Simulation summary

Compound, Symmetry, Case, Method, Remark, "Electron-wind parameter K = ρZ_wind for I ∥ jump vector, counted negative when the wind drives the atom along the electron flow [μΩ·cm]"
Cu, Fm-3m, "exchange of a solute Ti atom with a neighboring Cu vacancy, 2.53 Å jump with fractional vector 0, 0.5, 0.5", RPBE + a wind-force scattering model, the same calculation in r2SCAN missed its lab check, -348
Ru, P63/mmc, "exchange of a solute Mg atom with a neighboring Ru vacancy, 2.64 Å jump with fractional vector 0.33, 0.67, 0.5", PBEsol + a wind-force scattering model, the same calculation in r2SCAN missed its lab check; its sign is often wrong in transition metals, 42